Computed values

| Formula | System | Functional | Result |
|---|---|---|---|
| gaseous WCl5(OiPr) | - | PBE0-D3(BJ) | permanent dipole moment 4.92 D; HOMO eigenvalue -8.62 eV; calculated HOMO/LUMO gap, ΔE_H-L 3.96 eV; ZPE 276.6 kJ/mol; entropy at 298 K and standard pressure 528 J/(mol K); calculated harmonic wavenumber of the strongest IR absorption band 1037 cm⁻¹ |
| an isolated pair of neutral Rb and Xe atoms | lowest electronic state found, positive if the Xe end is positive | scalar-relativistic r2SCAN | dipole moment at R = 0.7 Å -1.50 D; dipole moment at R = 0.8 Å -0.94 D; dipole moment at R = 0.9 Å -0.77 D; dipole moment at R = 1 Å -0.81 D; dipole moment at R = 1.1 Å 0.84 D; dipole moment at R = 1.2 Å 0.55 D |
| isolated neutral Cr–Kr atom pair | μ < 0 if Kr is δ−, lowest-energy electronic solution found | scalar-relativistic r2SCAN | dipole moment at R = 0.6 Å 2.73 D; dipole moment at R = 0.7 Å 2.06 D; dipole moment at R = 0.8 Å 0.49 D; dipole moment at R = 0.9 Å 0.48 D; dipole moment at R = 1 Å 0.37 D; dipole moment at R = 1.1 Å -0.19 D |
| gaseous SnMe3(OCH2CF3) | - | PBE0-D3(BJ) | permanent dipole moment 3.14 D; HOMO eigenvalue -7.56 eV; calculated HOMO/LUMO gap, ΔE_H-L 7.04 eV; ZPE 407.5 kJ/mol; entropy at 298 K and standard pressure 513 J/(mol K); calculated harmonic wavenumber of the strongest IR absorption band 1195 cm⁻¹ |
| gaseous C2HF3 | name: trifluoroethylene | ωB97M-V without VV10//ωB97X-D3(BJ) | permanent dipole moment 1.28 D; mean static electronic polarisability 4.32 Å3 |
| gaseous TiCl3(Me-amd) | Me-amd: N,N'-dimethylacetamidinato | PBE0-D3(BJ) | permanent dipole moment 6.85 D; HOMO eigenvalue -7.05 eV; calculated HOMO/LUMO gap, ΔE_H-L 4.29 eV; ZPE 356.2 kJ/mol; entropy at 298 K and standard pressure 521 J/(mol K); calculated harmonic wavenumber of the strongest IR absorption band 1614 cm⁻¹ |
| gaseous Sr(OtBu)2 | - | PBE0-D3(BJ) | permanent dipole moment 4.19 D; HOMO eigenvalue -6.32 eV; calculated HOMO/LUMO gap, ΔE_H-L 4.92 eV; ZPE 652.4 kJ/mol; entropy at 298 K and standard pressure 545 J/(mol K); calculated harmonic wavenumber of the strongest IR absorption band 1243 cm⁻¹ |
| gaseous AlH3(NEtMe2) | - | PBE0-D3(BJ) | permanent dipole moment 5.17 D; HOMO eigenvalue -7.27 eV; calculated HOMO/LUMO gap, ΔE_H-L 6.86 eV; ZPE 452.9 kJ/mol; entropy at 298 K and standard pressure 386 J/(mol K); calculated harmonic wavenumber of the strongest IR absorption band 757 cm⁻¹ |